crystal  symmetry  case  theory  remark  result
CuInP2S6-type CuInP2Se6 monolayer  -  initially polar structure relaxed under -2% biaxial strain, P pointing up  PBEsol in Quantum ESPRESSO on VASP's geometries  not checked against measurements; another form is lower than the polar one  out-of-plane 2D polarisation (positive upwards) 2.84 pC/m
gaseous Ge(SMe)4  -  name: tetrakis(methanethiolato)germane  binary-encounter-Bethe (BEB) theory on Hartree-Fock orbitals with an ωB97M-V threshold  this method missed its lab check  maximum total electron ionization cross section σ_max 29.9 Å²
monoclinic zirconia  P2_1/c  gallium replacing zirconium, charge +1, spin 1, about C1 symmetry, nucleus: O with 1 Ga at 2.13 Å and 2 Zr at 2.28 to 2.36 Å, with the most spin  DFT-HSE06  a lower, rearranged state exists  spin-up minus spin-down p occupation in the atom's PAW sphere 0.708 electrons
one F atom on free-standing graphene with a divacancy whose 4 rim atoms each carry one H  -  -  HSE06-D3(BJ) on r2SCAN+rVV10 geometries  r2SCAN+rVV10 missed the one such barrier measured; the highest hop lies on one face, not in the crossing; partly strain, at r2SCAN+rVV10's lattice constant  activation barrier for migration from the landing site through the 2D layer 2.19 eV; transition-state energy for permeation relative to the free atom -0.19 eV; energy at the penetration saddle point, ½ F2 reference 0.57 eV; energy at the highest point of the path through the sheet, relative to an adatom on the pristine sheet 1.05 eV